First-principles data

formula	space group	case	expt.	theory	remark	result
alpha-aluminium oxide	-	Ag_{Al}, spin state with total moment 1 μB for defect charge -1 and 0 μB for defect charge -2	-	DD-r2SCAN	-	transition level above valence band (-1/-2) 4.67 eV; transition level below conduction band (-1/-2) 5.48 eV
cubic ordered ZnSe0.25S0.75	#215	Bi_{S}, ordered alloy	-	DD-RSH-CAM	spin-orbit coupling matters here, and is left out; this method missed its lab check	transition level above valence band (+2/+1) 0.79 eV; transition level below conduction band (+2/+1) 2.92 eV; transition level above valence band (+1/0) 1.52 eV; transition level below conduction band (+1/0) 2.19 eV; transition level above valence band (0/-1) 2.04 eV; transition level below conduction band (0/-1) 1.66 eV
zinc-blende gallium(III) arsenide	-	Zr_{Ga}, ground-state structure at each charge state q	-	DFT-r2SCAN	-	transition level above valence band (+1/0) 0.87 eV; pressure coefficient of the transition level's height above the valence band (+1/0) -6 meV/GPa; pressure coefficient of the transition level's depth below the conduction band (+1/0) 116 meV/GPa
Ni atom inserted into amorphous SiOCN containing 11% H	-	mean over the most stable site of each cell	-	PBEsol on r2SCAN geometries	not checked against measurements; the glass is a bond-switching model; this method may prefer other sites	transition level above valence band (0/-1) 3.59 eV
rutile titania	#136	Ga_{Ti}, spin state with total moment 1 μB for defect charge 0 and 0 μB for defect charge -1	-	DFT-HSE06	depends on the cell's size; the host itself traps this carrier about as well	transition level above valence band (0/-1) 0.32 eV; transition level below conduction band (0/-1) 3.10 eV
single Pd adatom on a freestanding 1T-ZrS2 monolayer	-	-	-	DFT-HSE06	depends on the cell's size; the defect holds the carrier little better than the perfect sheet does; such values missed their lab check	transition level above valence band (+2/+1) -0.09 eV; transition level below conduction band (+2/+1) 2.14 eV; transition level relative to the vacuum level (+2/+1) -7.20 eV
diamond cubic elemental silicon	#227	Ge_{Si}–N_{Si} pair, spin state with total moment 1 μB for defect charge 0 and 0 μB for defect charge -1	-	HISS	this method missed its lab check	transition level above valence band (0/-1) 1.16 eV; transition level below conduction band (0/-1) 0.27 eV
rhombohedral LaAlO3	R-3c	Nb on Al's site	-	G0W0 from r2SCAN + r2SCAN relaxation energies	less sure for a partly filled d or f shell; r2SCAN misplaces the host's 4f levels; the host's gap may be too narrow; not converged with the cell's size; not checked against measurements	transition level above valence band (+2/+1) 4.17 eV
ordered Hf0.5Zr0.5O2	#4	Pt_{i}, ordered alloy	-	DD-RSH-CAM	a lower state may be missing; spin-orbit coupling matters here, and is left out; less sure for a partly filled d or f shell; the guest may have taken a host atom's site; this method missed its lab check	transition level above valence band (0/-2) 4.51 eV; transition level below conduction band (0/-2) 2.21 eV; transition level above valence band (-2/-4) 5.73 eV; transition level below conduction band (-2/-4) 0.99 eV
Ga3AlP4	P-43m	interstitial Co, an ordered alloy	-	G0W0 from r2SCAN + r2SCAN relaxation energies	a lower state may be missing; less sure for a partly filled d or f shell; not converged with the cell's size; not checked against measurements	transition level above valence band (0/-1) 2.07 eV
MgO	Fm-3m	B on Mg's site next to Li on Mg's site, in its lowest form at each charge	-	HSEsol	not checked against measurements	transition level above valence band (+1/0) 0.20 eV; pressure coefficient of the transition level's height above the valence band (+1/0) -7 meV/GPa; pressure coefficient of the transition level's depth below the conduction band (+1/0) 70 meV/GPa
monoclinic arsenic(III) selenide	#14	Bi_{Se}, Wyckoff position 4e, coordinated by 2 As at 2.45 Å on average	-	G0W0 from r2SCAN + r2SCAN+rVV10 relaxation energies	spin-orbit coupling matters here, and is left out; not converged with the cell's size; not checked against measurements	transition level above valence band (+1/0) 0.68 eV; transition level above valence band (0/-1) 1.18 eV
Ir atom inserted into amorphous SiOCN containing 11% H	-	mean over the most stable site of each cell	-	DD-PBE0 on r2SCAN geometries	not checked against measurements; the glass is a bond-switching model; charge or spin leaves the guest in some cells	transition level above valence band (+3/+2) 0.76 eV
monoclinic ordered Sc0.125Al0.875N	#8	Ir_{Sc}, ordered alloy	-	G0W0 from r2SCAN + r2SCAN relaxation energies	spin-orbit coupling matters here, and is left out; less sure for a partly filled d or f shell; a charge may not be stable; an unsure finite-size correction; the carriers may be the host's own; the host's gap may be too narrow; not converged with the cell's size; not checked against measurements	transition level above valence band (+3/+2) 0.08 eV
interstitial Cr impurity in hydrogenated silicon carbonitride dielectric (amorphous SiCN:H, [H] = 39 at.%)	-	mean over the most stable site of each cell	-	DFT-r2SCAN	not checked against measurements; the glass is a bond-switching model	transition level above valence band (+2/+1) 0.99 eV; transition level above valence band (+1/0) 1.38 eV
rutile germanium oxide	#136	Pt_{Ge}, spin state with total moment 1 μB for defect charge +1 and 0 μB for defect charge 0	-	DFT-HSE06	-	transition level above valence band (+1/0) 0.49 eV; transition level below conduction band (+1/0) 3.29 eV
antimonselite (antimony(III) selenide)	-	As_{i}	-	DD-RSH-CAM	a lower state may be missing; this method missed its lab check	transition level above valence band (+3/+1) 0.69 eV; transition level below conduction band (+3/+1) 0.68 eV; transition level above valence band (+1/-1) 0.84 eV; transition level below conduction band (+1/-1) 0.53 eV
wurtzite zinc(II) oxide	-	As_{Zn}, spin state with total moment 1 μB for defect charge +2 and 0 μB for defect charge +1	-	DFT-HSE06	one charge is never the lowest (negative U)	transition level above valence band (+2/+1) 1.24 eV; transition level below conduction band (+2/+1) 1.31 eV
wurtzite gallium(III) nitride	-	Mg_{Ga}–V_{Ga} pair, spin state with total moment 2 μB for defect charge +2 and 1 μB for defect charge +1	-	HISS	the same atoms are lower as another defect; this method missed its lab check	transition level above valence band (+2/+1) 0.98 eV; transition level below conduction band (+2/+1) 3.08 eV
4H-carborundum	#186	C_{i}–C_{i} pair, spin state with total moment 1 μB for defect charge +1 and 0 μB for defect charge 0	-	DFT-HSE06	-	transition level above valence band (+1/0) 0.73 eV; transition level below conduction band (+1/0) 2.41 eV
A-type lanthanum(III) oxide	-	Y_{La}–Zr_{La} pair, ground-state structure at each charge state q	-	DFT-HSE06	its two charges lie on unlike sites or axes; not checked against measurements	transition level above valence band (+1/-1) 4.76 eV; pressure coefficient of the transition level's height above the valence band (+1/-1) 11 meV/GPa; pressure coefficient of the transition level's depth below the conduction band (+1/-1) -6 meV/GPa
w-aluminium nitride	-	Ge_{Al}–Sc_{Al} pair, ground-state structure at each charge state q	-	DD-r2SCAN	its two charges lie on unlike sites or axes; not checked against measurements	transition level above valence band (+1/-1) 5.21 eV; pressure coefficient of the transition level's height above the valence band (+1/-1) 22 meV/GPa; pressure coefficient of the transition level's depth below the conduction band (+1/-1) 22 meV/GPa
quartz (silicon dioxide)	#154	C_{O}–F_{O} pair, spin state with total moment 0 μB for defect charge +3 and 1 μB for defect charge +2	-	DFT-r2SCAN	one charge is never the lowest (negative U); the pair isn't bound at some charges; an unsure charge correction; this method missed its lab check	transition level above valence band (+3/+2) 0.32 eV; transition level below conduction band (+3/+2) 6.29 eV
CuAu-ordered GaAlAs2	P-4m2	K on Ga's site, an ordered alloy	-	r2SCAN with HSE06 band edges	-	transition level above valence band (+1/0) 0.02 eV; transition level below conduction band (+1/0) 1.82 eV; transition level above valence band (0/-1) 0.68 eV; transition level below conduction band (0/-1) 1.17 eV; transition level above valence band (-1/-2) 1.03 eV; transition level below conduction band (-1/-2) 0.81 eV
cubic indium(III) phosphide	#216	Tc_{In}, spin state with total moment 2 μB for defect charge +2 and 1 μB for defect charge +1	-	DFT-HSE06	-	transition level above valence band (+2/+1) 0.03 eV; transition level below conduction band (+2/+1) 1.32 eV
bixbyite In2O3	Ia-3	Tc on In's site, on the In site with 6 O neighbours at a mean 2.19 Å, net spin 1 μB at charge +3 and 2 μB at charge +2	-	HISS	this method missed its lab check	transition level above valence band (+3/+2) 0.97 eV; transition level below conduction band (+3/+2) 2.57 eV
zinc-blende ZnS	F-43m	Ni on Zn's site, in its lowest form at each charge	ZnS (phase not stated): defect level above the valence band 2.46 eV (for Ni, acceptor (-/0), substitutional on cation site)	DFT-HSE06	not checked against measurements	transition level above valence band (0/-1) 2.34 eV; pressure coefficient of the transition level's height above the valence band (0/-1) -16 meV/GPa; pressure coefficient of the transition level's depth below the conduction band (0/-1) 79 meV/GPa
cubic ordered AlSb0.125As0.875	#216	Ru_{Al}, ordered alloy, 16e site, 3 As + 1 Sb neighbours at a mean 2.49 Å	-	G0W0 from r2SCAN + r2SCAN relaxation energies	less sure for a partly filled d or f shell; not converged with the cell's size; not checked against measurements	transition level above valence band (+1/0) 1.04 eV
C_N (inner site) in free-standing monolayer WSi2N4	-	-	-	r2SCAN+rVV10	a shallow level, mostly set by the cell's size; depends on the cell's size; such values missed their lab check	transition level above valence band (0/-1) 0.43 eV; transition level below conduction band (0/-1) 1.81 eV; transition level relative to the vacuum level (0/-1) -4.78 eV
magnesium aluminum oxide spinel	#227	Fe_{i}	-	DD-RSH-CAM	a lower state may be missing; less sure for a partly filled d or f shell; the host's gap may be too wide; this method missed its lab check	transition level above valence band (+3/+2) 3.78 eV; transition level below conduction band (+3/+2) 5.46 eV; transition level above valence band (+2/+1) 7.17 eV; transition level below conduction band (+2/+1) 2.07 eV; transition level above valence band (+1/-1) 8.52 eV; transition level below conduction band (+1/-1) 0.71 eV
orthorhombic PbZrO3 (lead zirconium oxide)	#55	Cu_{i}	-	G0W0 from r2SCAN + r2SCAN relaxation energies	a lower state may be missing; less sure for a partly filled d or f shell; the carriers may be the host's own; the host's gap is unsure; not converged with the cell's size; not checked against measurements	transition level above valence band (+3/+2) 0.90 eV; transition level above valence band (+2/+1) 1.47 eV; transition level above valence band (+1/-1) 3.57 eV
NH3 at an selenium site in freestanding monolayer 2H-WSe2	-	-	-	DFT-HSE06	a charge is only barely stable; such values missed their lab check	transition level above valence band (+2/+1) 0.07 eV; transition level below conduction band (+2/+1) 2.00 eV; transition level relative to the vacuum level (+2/+1) -5.40 eV